| crystal | symmetry | case | theory | remark | result |
|---|---|---|---|---|---|
| Si4CGe3 | No. 156 | B-for-C substitution, site fraction 1/4 | GFN1-xTB (tight binding) | - | DOS within ~0.4 eV of EF 0.184 states/eV per atom |
| Hf4Ti3C3N4 | No. 160 | Mn-for-Ti substitution (site 2 of 3), dopant: Mn, 16.7% | PBEsol | - | DOS within ~0.4 eV of EF 0.329 states/eV per atom; spin polarisation of the electronic states near the Fermi level -17.52 %; total spin moment ms of the cell 1.631 μ_B; largest single-site spin moment (m_max) 1.663 μ_B |
| NiAg2Cu5 | No. 47 | - | r²SCAN | - | DOS within ~0.4 eV of EF 0.417 states/eV per atom |
| Zr3Ni4Si4 | No. 71 | neutral Zr vacancy (12-fold site), 33-atom supercell | PBEsol | - | DOS within ~0.4 eV of EF 0.522 states/eV per atom |
| Sr2CuO3 | No. 71 | Sb-for-Cu substitution, site fraction 1/5 | BEEF-vdW | doubtful: the average over energy may be far from the value at the Fermi level itself, and can even change the other way | DOS within ~0.4 eV of EF 0.149 states/eV per atom |
| MnFeCu4Ga6 | No. 139 | - | r²SCAN | - | DOS within ~0.4 eV of EF 0.360 states/eV per atom; spin polarisation of the electronic states near the Fermi level -25.07 %; largest single-site spin moment (m_max) 3.329 μ_B |
| La5Zn2Sn | No. 140 | neutral La self-interstitial, 32-atom supercell | HSEsol | - | DOS within ~0.4 eV of EF 0.747 states/eV per atom |
| Sr2Au4InSn3 | C222 | - | PBEsol | - | DOS within ~0.4 eV of EF 0.406 states/eV per atom |